{"compound": "orthorhombic Sc4PdGa3", "space_group": "Pmm2, #25", "method": "HSEsol", "density of states within about 0.4 eV of the Fermi level [states/eV per atom]": 0.518}
{"compound": "hexagonal Ti2SiN", "space_group": "P63/mmc, #194", "system": "point defect V_Ti^{×}, supercell of 32 atoms", "method": "r2SCAN+D3(BJ)-ATM", "density of states within about 0.4 eV of the Fermi level [states/eV per atom]": 0.401}